amorphous HfO₂ with 6.7 OH per 100 Å² of surface, reaction [C6H6N]* + ZnEt2 → Et* + [C6H6N]ZnEt (ZnEt2 = diethylzinc) at a full inhibitor layer of aniline (bound by aniline + OH* → C6H6N* + H2O; 4.2 per nm²), less one molecule per cell,, 1.19 nm² cell, gas at 10 Pa by transition-state theory on rev-vdW-DF2//r²SCAN+rVV10 (remark: not checked against measurements; no saddle was found; one patch of a glass that a learned potential made; the products lie above the transition state; with estimated vibrations) → log10 of the net turnover frequency in s⁻¹ at 150 °C, neglecting competing reactions -10.4, log10 of the net turnover frequency in s⁻¹ at 250 °C, neglecting competing reactions -7.6, log10 of the net turnover frequency in s⁻¹ at 350 °C, neglecting competing reactions -5.8